First-principles data

DFT-HSE06 run on CaSc₄Ga₅ intermetallic (P4/mmm), (101)-oriented surface, film thickness 9.9 Å finished: N(E) within ~0.2 eV of EF = 0.396 states/eV per atom
DFT-PBEsol run on Ta3WMo2 (Cmmm), (100) surface, 11.5 Å film finished: N(E) within ~0.2 eV of EF = 0.802 states/eV per atom
DFT-r2SCAN run on MnCu₂Ga intermetallic (Fm-3m), (110)-oriented surface, film thickness 4.1 Å finished: N(E) within ~0.2 eV of EF = 0.441 states/eV per atom, near-EF spin polarization = -16.08 %, highest spin moment of any atom = 4.159 μ_B
r²SCAN+SOC run on Au₅Ag₂ intermetallic (C2/c), (001)-oriented surface, film thickness 11.2 Å finished: N(E) within ~0.2 eV of EF = 0.280 states/eV per atom
DFT-PBEsol run on ScNiP (Pnma), (010) surface, 3.7 Å film finished: N(E) within ~0.2 eV of EF = 0.717 states/eV per atom
DFT-HSE06 run on MgNbCo2, (110) film, about 9 Å thick, with Rh for the outermost Co finished: N(E) within ~0.2 eV of EF = 0.383 states/eV per atom
vdW-DF3-opt2 run on Au₂Al intermetallic, (110) film, ~8 Å thick, outermost Al replaced by In finished: N(E) within ~0.2 eV of EF = 0.339 states/eV per atom
DFT-PBEsol run on Nb₂Rh intermetallic (I4/mcm), (101)-oriented surface, film thickness 8.0 Å finished: N(E) within ~0.2 eV of EF = 1.211 states/eV per atom